First-principles data

Within r²SCAN+rVV10//rev-vdW-DF2, the reaction Ru(C6H6)(chd)(g) → Ru(s) + chd(g) + C6H6(g) (chd: 1,3-cyclohexadiene) (remark: this method missed its lab check, putting depositions too far uphill) is found to have a reaction energy without zero-point or thermal corrections of -0.75 eV, a thermodynamic driving force as ΔG of reaction at 200 °C, each gas at 1 bar of -1.55 eV, a thermodynamic driving force as ΔG of reaction at 300 °C, each gas at 1 bar of -1.71 eV and a thermodynamic driving force as ΔG of reaction at 400 °C, each gas at 1 bar of -1.86 eV.
Within rev-vdW-DF2, the reaction NiCp2(g) + 4 SiH3Cl(g) → NiSi2(s) + 2 CpH(g) + 2 SiCl2(g) + 5 H2(g) (remark: this method missed its lab check, putting depositions too far uphill) is found to have a reaction energy without zero-point or thermal corrections of 0.28 eV, a thermodynamic driving force as ΔG of reaction at 200 °C, each gas at 1 bar of -2.15 eV, a thermodynamic driving force as ΔG of reaction at 300 °C, each gas at 1 bar of -2.62 eV and a thermodynamic driving force as ΔG of reaction at 400 °C, each gas at 1 bar of -3.09 eV.